hydroxylated monoclinic HfO2(001), with 7.6 bridging OH per nm², then modified (added HCl: 5.7 per nm²), recoil ejection of H2O from the surface, COM kick to H2O along the outward normal, E_recoil = 1.915 eV, 1 O-Hf bond to slab, group's O at depth 1.14 Å from topmost atom, A_cell = 1.06 nm², T = 0 K, one run; r2SCAN molecular dynamics (remark: may be off, as the trajectory didn't conserve energy well); kinetic energy of the H2O along the normal (at 11.8 fs): 1.47 eV; kinetic energy of the H2O along the normal (at 26.8 fs): 0.91 eV; kinetic energy of the H2O along the normal (at 43.3 fs): 0.63 eV; kinetic energy of the H2O along the normal (at 64.3 fs): 0.45 eV; kinetic energy of the H2O along the normal (at 89.8 fs): 0.32 eV